SevenNet-l3i5 (machine-learned potential) gives Mg$_{2}$AgO$_{6}$I (R3) a mean atomic volume of 11.9 Å3/atom.
PBEsol gives W$_{2}$RuPt (P4/mmm) a formation enthalpy of -0.17 eV/atom.
GFN1-xTB (tight binding) gives MgPb$_{3}$Se$_{2}$Te$_{2}$ (Cmmm) a mean atomic volume of 26.3 Å3/atom.
HSE06 gives BeCdSi$_{2}$As$_{4}$ (I$\bar{4}$) (remark: without LO-TO splitting) a highest Γ-point phonon frequency of 483 cm-1.